Computed values

[r2SCAN meta-GGA] MgCdZn3Te5, (010) thin film, slab thickness of about 9 Å, indexed in the ordered cell, Te atoms nearest the surface replaced with Se: electron affinity = 3.62 eV
[HSE06+D3(BJ)] IrSF (P3m1), 2D sheet, 1 layer thick (remark: doubtful): electron affinity = 3.51 eV
[HSE06 hybrid DFT] aragonite calcium carbonate, (001) face, d_slab = 15.9 Å: electron affinity = 0.68 eV
[r2SCAN meta-GGA] SrPtO3 (R-3), (10-11) face, d_slab = 9.2 Å: electron affinity = 4.82 eV
[r2SCAN meta-GGA] Ag2Zn2TeO6 (C2/m), (010) face, d_slab = 4.6 Å: electron affinity = 3.92 eV
[vdW-DF-cx] LaOH (F-43m), (110) face, d_slab = 11.9 Å: electron affinity = 1.67 eV
[r2SCAN meta-GGA] SrTcO3 (C2/m), (100) face, d_slab = 12.2 Å: electron affinity = 2.95 eV
[DFT (PBEsol)] GeSc2Te4 (I-4m2), (100) face, d_slab = 5.9 Å: electron affinity = 4.28 eV
[r2SCAN meta-GGA] Mn2Ag2AlS6, (010) thin film, approximately 10 Å thick, indexed in the unit cell of the ordered structure: electron affinity = 5.30 eV
[SCAN+rVV10] Sn2PtS4Se2, neutral S monovacancy (V(S)) (site 2 of 4) in a sheet, periodic cell with 27 atoms (remark: doubtful): electron affinity = 4.81 eV
[DFT (PBEsol)] Cs4RhO4 (C2/m), (010) surface, 9.9 Å film: electron affinity = 3.22 eV
[r2SCAN meta-GGA] RhAsS (P213), (110) face, d_slab = 8.1 Å: electron affinity = 4.47 eV
[HISS] potassium germanium fluoride (Fm-3m), (110) face, d_slab = 11.6 Å: electron affinity = 1.43 eV
[DFT-LDA] silicon(IV) selenide (P-4m2), 2D sheet, thickness of 3 layers: electron affinity = 3.68 eV
[DFT (PBEsol)] SrAg2GeS4 (I222), (001) face, d_slab = 7.6 Å: electron affinity = 3.78 eV
[HSEsol] Sb2SSeTe, neutral Se monovacancy (V(Se)) in a sheet, periodic cell with 20 atoms: electron affinity = 4.30 eV
[r2SCAN meta-GGA] sodium aurate (Cmcm), (100) face, d_slab = 3.6 Å: electron affinity = 3.00 eV
[DFT (PBEsol)] CdC4N2H4Cl2 (C2/m), (100) face, d_slab = 11.5 Å: electron affinity = 4.10 eV
[DFT (PBEsol)] RbKCd2As2 (P-3m1), (11-20) face, d_slab = 9.0 Å: electron affinity = 3.04 eV
[r2SCAN meta-GGA] RbAgS3, (001) film, about 10 Å thick (on the ordered crystal's own axes), with Te for the outermost S: electron affinity = 3.37 eV
[DFT (PBEsol)] BaCaS2 (P63/mmc), (11-20) face, d_slab = 10.4 Å: electron affinity = 1.85 eV
[HISS+SOC] BaCu2Se2 (P-3m1), (11-20) face, d_slab = 8.3 Å: electron affinity = 2.01 eV
[r2SCAN meta-GGA] copper indium disulfide (Pnma), (100) face, d_slab = 12.8 Å: electron affinity = 4.81 eV [experiment: CuInS2 (chalcopyrite, I-42d): electron affinity = 4.04 eV]
[HSE06 hybrid DFT] TiMo4S8Se2, W incorporated on the Mo sublattice (W(Mo)) (site 2 of 4) in a sheet, sublattice concentration 1/8 (remark: doubtful): electron affinity = 5.68 eV